Calculated properties

Crystal; System; Method; Remark; Result
Al,Sc-codoped t-ZrO2 (P42/nmc) with 3.12% Al and 3.12% Sc on the cation sublattice and 1.56% of O sites vacant for charge compensation; stress-free, one quasi-random Zr30AlScO63 cell; r2SCAN+rVV10; -; "Q_Bader(Al), mean 2.59 e; Q_Bader(Zr), mean 2.69 e; Q_Bader(Sc), mean 2.12 e; Q_Bader(O), mean -1.36 e"
Al-doped polar orthorhombic ZrO2 (Pca2₁) with Al on 6.25% of cation sites and charge-compensating vacancies on 1.56% of O sites; clamped to the polar phase's (001) plane at 0% biaxial strain, in its own lowest orientation, one quasi-random Zr30Al2O63 cell; r2SCAN+rVV10; -; "Q_Bader(Al), mean 2.59 e; Q_Bader(Zr), mean 2.69 e; Q_Bader(O), mean -1.36 e"
zinc blende Al0.83Sc0.17N doped with 8.33% Ga on the cation sites; stress-free, one quasi-random Al36Sc8Ga4N48 cell; r2SCAN+rVV10; -; "Q_Bader(Al), mean 2.49 e; Q_Bader(Sc), mean 1.87 e; Q_Bader(Ga), mean 1.61 e; Q_Bader(N), mean -2.31 e"
AlN (wurtzite), In content 4.17% and La content 4.17% of cation sites; stress-free, one quasi-random Al44In2La2N48 cell; r2SCAN+rVV10; -; "Q_Bader(Al), mean 2.50 e; Q_Bader(In), mean 1.53 e; Q_Bader(La), mean 1.81 e; Q_Bader(N), mean -2.43 e"
AlN (wurtzite), Zn content 25% and W content 8.33% of cation sites; stress-free, one quasi-random Al32Zn12W4N48 cell; r2SCAN+rVV10; -; "Q_Bader(Al), mean 2.50 e; Q_Bader(W), mean 2.47 e; Q_Bader(Zn), mean 1.10 e; Q_Bader(N), mean -2.15 e"
AlN (wurtzite), Li content 8.33% and V content 8.33% of cation sites; stress-free, one quasi-random Al40Li4V4N48 cell; r2SCAN+rVV10; only r2SCAN+rVV10 found the lowest electronic state; "Q_Bader(Al), mean 2.50 e; Q_Bader(Li), mean 0.87 e; Q_Bader(V), mean 1.99 e; Q_Bader(N), mean -2.32 e"
zinc blende Al0.75Sc0.25N with P on 8.33% of the anion sites; stress-free, one quasi-random Al36Sc12P4N44 cell; r2SCAN+rVV10; -; "Q_Bader(Al), mean 2.46 e; Q_Bader(Sc), mean 1.88 e; Q_Bader(N), mean -2.33 e; Q_Bader(P), mean -2.23 e"
Mg+Ta co-substituted AlN in the zinc blende structure (cation site fractions: Mg 33.3%, Ta 16.7%); stress-free, one quasi-random Al24Mg16Ta8N48 cell; r2SCAN+rVV10; -; "Q_Bader(Al), mean 2.48 e; Q_Bader(Ta), mean 2.44 e; Q_Bader(Mg), mean 1.69 e; Q_Bader(N), mean -2.21 e"
Al-doped polar orthorhombic HfO2 (Pca2₁) with Al on 12.5% of cation sites and charge-compensating vacancies on 3.12% of O sites; stress-free, one quasi-random Hf28Al4O62 cell; r2SCAN+rVV10; a more distorted form of the stress-free polar phase is lower; "Q_Bader(Al), mean 2.59 e; Q_Bader(Hf), mean 2.72 e; Q_Bader(O), mean -1.40 e"
co-substituted layered hexagonal Al0.75Sc0.25N (no buckling allowed) with Zn at a cation fraction of 2.08% and O at an anion fraction of 2.08%; stress-free, one quasi-random Al35Sc12ZnN47O cell; r2SCAN+rVV10; -; "Q_Bader(Al), mean 2.52 e; Q_Bader(Sc), mean 1.88 e; Q_Bader(Zn), mean 1.16 e; Q_Bader(N), mean -2.35 e; Q_Bader(O), mean -1.59 e"
zinc blende AlN with Mg on 4.17% of the cation sites and Ti on 4.17% of the cation sites; stress-free, one quasi-random Al44Mg2Ti2N48 cell; r2SCAN+rVV10; -; "Q_Bader(Al), mean 2.49 e; Q_Bader(Ti), mean 2.03 e; Q_Bader(Mg), mean 1.69 e; Q_Bader(N), mean -2.44 e"
layered hexagonal phase of AlN with a lutetium cation fraction of 50%, constrained to stay flat; stress-free, one quasi-random Al24Lu24N48 cell; r2SCAN+rVV10; -; "Q_Bader(Al), mean 2.49 e; Q_Bader(Lu), mean 1.93 e; Q_Bader(N), mean -2.21 e"